DFT results

Sr3Mg2In9 [Immm] | r2SCAN | unscreened Drude plasma frequency ħω_p: 4.13 eV | lowest bare plasma energy over all polarisations: 3.78 eV | lowest plasmon frequency: 11.12 eV | plasmonic figure of merit −ε′/ε″ at 633 nm: 0.10 | percentage of solar radiation absorbed by an opaque slab: 35 % | fraction of daylight transmitted by a 10-nm-thick film: 15 %